DFT results

When a PdNi2(100) slab in Immm, no. 71 (6.6 Å slab) is calculated with BLYP, the work function φ is 3.9 eV.
We ran PBE+D2 on a B31 NiSi(100) slab (7.7 Å slab) and found that its work function φ is 4.8 eV. In the lab, NiSi (Pnma) shows a work function of 4.82 eV.
We ran rVV10 on a nanosheet of AgCdSb3 in I4mm, no. 107 (N = 3 layers) (remark: doubtful) and found that its work function φ is 4.8 eV.
We ran PBE on a TiMoNi4(110) slab in C2/m, no. 12 (7.5 Å slab) and found that its work function φ is 3.9 eV.
We ran PBE on a Ni3In2Sb2(001) slab in C2/m, no. 12 (5.1 Å slab) and found that its work function φ is 4.3 eV.
We ran PBE on the (100) surface of TiPtGe2 in Pmn21 (5.5 Å film) and found that its work function φ is 4.4 eV.
We ran PBE on the (110) surface of B2 MgY in Pm-3m (8.1 Å film) and found that its work function φ is 3.6 eV.
When a nanosheet of HfTe2 in P-3m1, no. 164 (N = 5 layers) is calculated with r2SCAN, the work function φ is 4.8 eV.
When a TiMn2Sn(100) slab in Ama2, no. 40 (8.8 Å slab) is calculated with PBEsol (remark: doubtful), the work function φ is 4.3 eV.
We ran PBEsol on a TaNbN2(11-20) slab in P-6m2, no. 187 (8.9 Å slab) and found that its work function φ is 4.1 eV.
When a MnFe2Ni9(0001) slab in P-3m1, no. 164 (18.2 Å slab) is calculated with PBEsol, the work function φ is 5.2 eV.
When the (001) surface of Cd3SSe2 in Immm (5.9 Å film) is calculated with HSE06 (remark: doubtful), the work function φ is 5.1 eV.
We ran r2SCAN+rVV10 on the (11-20) surface of TaSnS2 in P63/mmc (6.6 Å film) and found that its work function φ is 4.3 eV.
When a NiCu(110) slab in Pm-3m, no. 221 (6.0 Å slab) is calculated with PBE, the work function φ is 5.0 eV.
When a B1 InN(110) slab (4.9 Å slab) is calculated with PBEsol, the work function φ is 4.7 eV.
We ran optB88-vdW on a nanosheet of HfSeTe in P3m1, no. 156 (N = 2 layers) (remark: doubtful) and found that its work function φ is 4.9 eV.